Calculated properties

the reaction Al(iPr-amd)Cl* → AlCl* + iPr-amd* on Al-terminated NiAl(100), iPr-amd: N,N'-diisopropylacetamidinate by harmonic transition-state theory on optB88-vdW//rev-vdW-DF2 (remark: the same calculation in rev-vdW-DF2 missed its lab check on barriers; DFT didn't follow the whole path) => log10 k_fwd (s⁻¹) at 200 °C 2.4, log10 k_fwd (s⁻¹) at 300 °C 4.3, log10 k_fwd (s⁻¹) at 400 °C 5.7, log10(k_rev/s⁻¹) at 300 °C, per site at unit coverages 0.6
a-HfO₂ on a-SiO₂, Hf atom (bonded to 6 O at 2.03 to 2.22 Å; 4.9 Å from the defect's centre; 3.2 Å into the amorphous HfO2 from the interface) at interstitial O (charge 0; 0.7 Å into the amorphous SiO2 from the interface) in a stack by hybrid DFT (HSE06) (remark: one small model of the interface; includes a wider rearrangement of the stack; atoms move off their sites) => ground-state IAO charge of Hf 1.63 e